{"formula": "tungsten carbide (WC)", "sg": "No. 187", "case": "platinum diffusion by exchange with a vacancy, occupying the W lattice site, associated with a missing W atom", "xc": "DFT (r2SCAN)", "remark": "not checked against measurements", "binding energy of the solute–vacancy pair (positive values mean binding) [eV]": 0.94}
{"formula": "initially bare Cu(110), then modified (added Br: 8.4 per nm²)", "case": "recoil ejection of Br from the surface, kick along the outward normal to the Br atom, which has 5 Br-Cu bonds to the surface and lies 0.16 Å below the highest atom, 0.72 nm² cell at 0 K, one trajectory after a recoil of 3.157 eV", "xc": "r2SCAN molecular dynamics", "remark": "may be off, as the trajectory didn't conserve energy well", "ΔE_pot at 221.01 fs [eV]": 2.51}
{"formula": "amorphous In-Ga-Zn-O (In:Ga:Zn = 4:2:3)", "case": "O atom (neighbours Ga at 1.82 Å (which has 4 O), Ga at 1.96 Å (5 O), In at 2.09 Å (5 O)), quenched sample no. 5, free of defects, convolved with a 1 eV broadening function, energies calibrated on the observed peak of ZnO", "xc": "LAK with a full core hole on r2SCAN geometries", "remark": "not checked against measurements; a learned potential made the glass", "O K-edge XAS peak cross-section (1st of 2 peaks) [Mb]": 1.20, "cross section at the 2nd of 2 maxima in the O K-edge NEXAFS [Mb]": 0.71}
{"formula": "α-cristobalite SiO2(101) with 4.9 single Si-OH groups per nm²", "case": "reaction O-H* + Sb(NMe2)3 → O-Sb(NMe2)2* + HNMe2 (first ligand exchange), lateral cell area of 1.63 nm²", "xc": "ωB97M-V//r2SCAN+rVV10", "remark": "r2SCAN+rVV10 missed its lab check on barriers; a barrierless path may exist", "transition-state energy relative to the adsorbed state [eV]": 0.21, "ΔE‡ measured from the infinitely separated reactants [eV]": -0.82, "backward barrier from an intermediate [eV]": 0.34, "overall reaction barrier, maximum energy rise from any state to a subsequent state, including product desorption [eV]": 0.21}
{"formula": "homogeneous gas-phase abstraction Ru(C4H6)(C6H5C2H5) + NH2 → Ru(cyclo[C(CHCH3)CHCHCHCHCH])(CH2CHCHCH2) + NH3", "case": "PhEt: ethylbenzene", "xc": "ωB97M-V//ωB97X-D3(BJ)", "remark": "this method missed its lab check on activation energies", "298 K activation enthalpy for the doublet channel measured from the separated-reactant asymptote [kJ/mol]": 17.9}
{"formula": "amorphous In-Ga-Zn-O (In:Ga:Zn = 4:1:1)", "case": "Ga atom (bonded to 4 O; 3.16 Å from the defect) at an O vacancy holding two H (charge 0; as two H on metals; the missing O was bonded to 4 In; nearest metals In at 2.1 Å, In at 2.2 Å, In at 2.3 Å, In at 2.4 Å and Ga at 3.2 Å)", "xc": "LAK on r2SCAN geometries", "remark": "such values missed their lab check; a learned potential made the glass", "C_Q (e²qQ/h) of ⁷¹Ga [MHz]": 7.1}
{"formula": "SiH3CH3/acac-covered CoSi2(111) (Si-terminated, 3.4 acac/nm²)", "case": "1.49 nm² cell, acac: acetylacetonate", "xc": "optB88-vdW//rev-vdW-DF2", "remark": "the same calculation in rev-vdW-DF2 missed its lab check on clean surfaces; the surface itself rearranges; the layer has a lower arrangement that the search missed", "ΔE_ads (negative for stable adsorption) [eV]": 0.26}
{"formula": "a parallel bilayer of GaS midway between AbbA BccB and AbbA CaaC stacking", "case": "at -2% biaxial strain, sites lettered from the bottom, anions in capitals", "xc": "rev-vdW-DF2", "remark": "not checked against measurements", "energy referenced to the AbbA BccB configuration [meV per unit cell]": 12.03, "interlayer distance between facing atomic planes [Å]": 3.260}
{"formula": "the gas-phase dissociative ionization e⁻ + NbCl5(OMe2) → NbCl4(OMe2)⁺ + Cl + 2 e⁻", "xc": "ωB97M-V//ωB97X-D3(BJ)", "remark": "not checked against measurements", "thermodynamic energy threshold E_thr at 0 K [eV]": 10.18}
{"formula": "the aqueous cleavage of the W-O bond of WO2(OH)-OWO2OH (a cluster model of WO3) by F⁻", "case": "4 further explicit waters, etchant at 1 mol/L, a path on which the metal first binds the new group", "xc": "r2SCAN-D4/SMD//B3LYP-D4", "remark": "this method missed its lab check; the metal has fewer neighbors than in many solids, so may react far more easily than its film; the metal may hold too few waters; ωB97M-V's barriers on metals are below measured ones; forms with a further bridge, which can be much lower, were left out", "effective activation Gibbs energy at 25 °C (maximum rise above the lowest preceding minimum, reactants included) [kJ/mol]": 39.6, "per-bond log10 TST rate (rate in s⁻¹) for 1 M etchant at T = 25 °C": 5.9}
{"formula": "gas-phase oxidative addition Mo(EtCp)2 + CH4 → MoH(EtCp)2(CH3)", "xc": "transition-state theory with Eckart tunneling on r2SCAN-D4//ωB97X-D3(BJ)", "remark": "the same calculation in ωB97M-V missed its lab check on rates; needs a change of spin, so may be far slower; another path, which needs no crossing of spins, may set the rate; may be far slower at low pressure", "log10 k (k in cm³ molecule⁻¹ s⁻¹, 100 °C, singlet path, high-pressure limit)": -22.2, "log10 k (k in cm³ molecule⁻¹ s⁻¹, 200 °C, singlet path, high-pressure limit)": -20.5, "log10 k (k in cm³ molecule⁻¹ s⁻¹, 300 °C, singlet path, high-pressure limit)": -19.4, "log10 k (k in cm³ molecule⁻¹ s⁻¹, 400 °C, singlet path, high-pressure limit)": -18.6}
{"formula": "amorphous oxide of Ga and Zn in the atomic ratio 2:1", "case": "H atom (neighbours Ga at 1.65 Å (which has 3 O), Zn at 1.84 Å (3 O); nearest O at 2.59 and 2.71 Å) at an O vacancy holding one H (charge +1; as H on metal; the missing O was bonded to 2 Ga and 1 Zn; nearest metals Zn at 1.9 Å, Ga at 2.0 Å, Ga at 2.5 Å, Ga at 3.1 Å and Ga at 3.2 Å)", "xc": "HSE06 on r2SCAN geometries", "remark": "such values missed their lab check, which had only other elements; a learned potential made the glass", "²H quadrupolar coupling constant (C_Q) [MHz]": 0.063, "EFG asymmetry parameter η": 0.33}
{"formula": "one platinum atom incorporated substitutionally on the tantalum sublattice 0.6 Å beneath the epsilon-TaN(10-11) surface terminated by nitrogen", "xc": "r2SCAN+rVV10 on rescaled rev-vdW-DF2 geometries", "remark": "the same calculation in rev-vdW-DF2 missed its lab check on pure metals", "energy to replace one tantalum atom with platinum using the elemental solids as reservoirs [eV]": 1.89}
{"formula": "P42/nmc tetragonal HfO2 containing 6.25% strontium and 6.25% tungsten on the metal sites", "case": "unstressed, disorder represented by a single Hf28Sr2W2O64 quasirandom cell", "xc": "DFT (PBEsol)", "remark": "not checked against measurements; the tetragonal cell is distorted, and is tetragonal only on average", "average high-frequency dielectric constant ε_∞": 5.19}
{"formula": "α-AlF3(01-12) with an added AlF3 monomer", "case": "reaction Al(OiPr)2* + F* + iPrOH(g) → Al(OiPr)3* + HF(g) at the added Al atom (originally bonded to 5 F), A = 1.92 nm² per surface cell", "xc": "ωB97M-V//r2SCAN+rVV10", "remark": "not checked against measurements", "reaction energy of ligand uptake [eV]": 0.19}
{"formula": "magnesium-doped Hf0.25Zr0.75O2 in the polar Pca2_1 phase, Mg on 3.12% of cation sites with compensating V_O on 1.56% of O sites", "case": "zero stress, single Zr24Hf7MgO63 SQS, single domain, axis 1 ∥ long axis, axis 3 ∥ P (fluorite reference)", "xc": "DFT (LDA)", "remark": "not checked against measurements", "elastic tensor component C11 [GPa]": 387, "elastic tensor component C22 [GPa]": 387, "elastic tensor component C33 [GPa]": 381, "elastic tensor component C23 [GPa]": 133, "elastic tensor component C13 [GPa]": 127, "elastic tensor component C12 [GPa]": 159}
{"formula": "fivefold site of ScF3(100)", "case": "ligand transfer F* + HBr → Br* + HF, which hands Br to a top Sc atom (originally bonded to 5 F), A = 1.62 nm² per surface cell", "xc": "rev-vdW-DF2//r2SCAN+rVV10", "remark": "not checked against measurements", "energy of reaction between the separated reactants and the separated products [eV]": 0.08, "reaction energy to the adsorbed products, referenced to the separated reactants, excluding desorption [eV]": -0.22, "product desorption energy [eV]": 0.30}
{"formula": "Si–O bond cleavage in Si(OH)2F-OSiH3 (a cluster model of SiO2) by OH⁻ in aqueous solution", "case": "6 extra explicit H2O, [etchant] = 1 M, associative alternative to the lowest pathway found", "xc": "PBE0-D3(BJ)/SMD//B3LYP-D4", "remark": "this method missed its lab check", "effective activation Gibbs energy at 25 °C (maximum rise above the lowest preceding minimum, reactants included) [kJ/mol]": 61.2}
{"formula": "substitutional Cl on the O site in amorphous Ga-Zn-O (Ga:Zn = 5:1)", "case": "at an O site with original Ga–O bond lengths of 1.86, 1.86 and 1.95 Å, E_F at the CBM, referenced to ½Cl2 and ½O2", "xc": "HSE06 (relaxed in HSE06)", "remark": "a learned potential made the glass; not checked against measurements; one site in one model; the ion has left its site, so it's more like an interstitial near a neutral vacancy", "defect formation energy E^f[X^q] for q = -1 [eV]": 1.96}
{"formula": "Os", "sg": "P63/mmc", "case": "interstitial F, most stable site, F next to 4 Os, F taken from HF with release of H2", "xc": "RPBE on rescaled r2SCAN geometries", "remark": "not checked against measurements", "energy of solution ΔE_sol (ZPE not included) [eV]": 8.10, "dissolution energy with r2SCAN zero-point correction [eV]": 8.09}
{"formula": "gaseous CoCp(vtms)", "case": "name: (cyclopentadienyl)(vinyltrimethylsilane)cobalt", "xc": "binary-encounter-Bethe (BEB) theory on Hartree-Fock orbitals with an ωB97M-V threshold", "remark": "not checked against measurements", "electron-impact TICS at 8 eV [Å²]": 0.0518, "electron-impact TICS at 10 eV [Å²]": 0.756, "electron-impact TICS at 12 eV [Å²]": 1.93, "electron-impact TICS at 15 eV [Å²]": 4.47, "electron-impact TICS at 20 eV [Å²]": 10.5, "electron-impact TICS at 30 eV [Å²]": 19.6}
{"formula": "the aqueous cleavage of the Si-N bond of Si(NH2)3-NH2 (a cluster model of silicon nitride) by water (helped by H3PO4)", "case": "3 further explicit waters, etchant at 1 mol/L, associative path", "xc": "r2SCAN-D4/SMD//B3LYP-D4", "remark": "this method missed its lab check", "Gibbs free energy of the first transition state (Si-O bond formation) relative to the separated reactants at 25 °C [kJ/mol]": -4.6, "free-energy difference at 25 °C (first intermediate, an adduct, minus separated reactants) [kJ/mol]": -24.0, "second-intermediate free energy referenced to the free reactants (adduct, 25 °C) [kJ/mol]": -84.0, "Gibbs free energy change at 25 °C from the isolated reactants to the third transition state (transfer of hydrogen) [kJ/mol]": -77.5}
{"formula": "Ir(CH2CHCH2)(CO)3_ads → Ir(CO)3_ads + CH2CHCH2_ads on the Ir(111) slab (areal density of preadsorbed CH2CHCH2 = 3.1 nm⁻²)", "case": "lateral cell area: 1.61 nm²", "xc": "optB88-vdW//rev-vdW-DF2", "remark": "the same calculation in rev-vdW-DF2 missed its lab check on clean surfaces' barriers; the barrier may be far too high, as the path may not begin at the reactant's lowest pose", "transition-state energy relative to the gas-phase reactant [eV]": -2.21}
{"formula": "homogeneous gas reaction in which Al(CH3)2Cl and BCl3 swap ligands to yield Al(CH3)Cl2 and BCl2CH3", "xc": "ωB97X-D3(BJ)", "length of the first reactant's aluminum–carbon bond undergoing reaction [Å]": 1.94, "Mayer bond order of the first reactant's reacting aluminum–carbon bond": 1.10, "q_Hirshfeld(Al) in the first reactant [e]": 0.58, "r(B-Cl) for the reacting bond of reactant 2 [Å]": 1.74, "Mayer bond order of the reacting B-Cl bond in the second reactant": 1.33, "Hirshfeld charge on B in the second reactant [e]": 0.16}